Simulation summary

Crystal, Space group, Case, Functional, Remark, Highest zone-center phonon frequency [cm-1]
Rh6CuNiAl4, I4/mmm, -0.75% biaxial strain parallel to (100), PET-OMat-S (machine-learned potential), without LO-TO splitting, 362